DFT results

With r2SCAN, we obtain for the monoclinic La-Cu-Ga compound La2Cu7Ga3 (001) surface (P2/m, #10) a CH4 adsorption energy ΔE_ads in the molecular state from r2SCAN of -0.17 eV. Calculations on the (010) surface plane of orthorhombic niobium oxide (Nb4O5) (Cmmm, #65) with r2SCAN yield a CH4 adsorption energy ΔE_ads in the molecular state from r2SCAN of -0.20 eV. Calculations on the (01-18) surface plane of rhombohedral scandium oxide (Sc5O2) (R-3m, #166) with r2SCAN yield a CH4 adsorption energy ΔE_ads in the molecular state from r2SCAN of -0.36 eV. With r2SCAN, we obtain for the orthorhombic Mg-Pt-Au compound MgPt4Au (131) surface (Cmmm, #65) a CH4 adsorption energy ΔE_ads in the molecular state from r2SCAN of -0.11 eV.